Compound  Case  Method  Remark  Result
Hf dopant on the Zr site at the 180° (010) domain wall in orthorhombic Pca2_1 ZrO<sub>2</sub>  locally Pbca boundary, tetragonal motif reversed, polar layers not offset, defect with charge 0 at (0, 0, 0) in the paraelectric parent cell, 54 Å² of boundary per defect  r2SCAN+rVV10  not checked against measurements  binding energy between defect and domain wall, E<sub>b</sub> > 0 for attraction 0.004 eV; magnitude of the energy change of the defect from one domain to the other 0.001 eV
Y dopant on the Hf site at the 180° (100) domain wall in orthorhombic Pca2_1 Hf<sub>0.5</sub>Zr<sub>0.5</sub>O<sub>2</sub>  tetragonal distortion pattern retained, polar layers in registry, alternating (001) cation planes, q = -1, defect at fractional coordinates (0, 0, 0) of the nonpolar parent, 51 Å² of wall per defect  PBEsol on r2SCAN+rVV10 geometries  not checked against measurements; the two domains differ here, though by symmetry they shouldn't; the fixed cell favours places midway through a step; uncorrected for its images' field, which can attract the wall  binding energy between defect and domain wall, E<sub>b</sub> > 0 for attraction -0.031 eV
a vacancy of O at the 180° domain wall on (010) in polar orthorhombic (Pca21) HfO2  with the tetragonal pattern reversed and the polar layers in register, which is locally Pbca, at +1% biaxial strain across the polar axis, charge +2, defect at (0.25, 0.25, 0.25) of the non-polar parent's cell, 4-fold O site, one defect per 53 Å² of wall  PBEsol on r2SCAN+rVV10 geometries  not checked against measurements; uncorrected for its images' field, which can attract the wall  binding energy between defect and domain wall, E<sub>b</sub> > 0 for attraction 0.000 eV; magnitude of the energy change of the defect from one domain to the other 0.000 eV
wurtzite AlN with Hf replacing Al at the 180° domain wall on (11-20)  wall: armchair IDB, defect charge: +1, wall area per defect: 107 Å²  HSE06 on r2SCAN+rVV10 geometries  not checked against measurements; uncorrected for its images' field, which can attract the wall  binding energy between defect and domain wall, E<sub>b</sub> > 0 for attraction 0.028 eV; magnitude of the energy change of the defect from one domain to the other 0.000 eV